Crystal, Symmetry, System, Functional, Strain energy per atom [meV per atom], Half-trace of the in-plane stress tensor (compression negative) [GPa]
NaGeCl3, "R3c, rhombohedral", (0001)-plane biaxial strain: +1.5%, DFT (PBEsol), 0.700, 0.273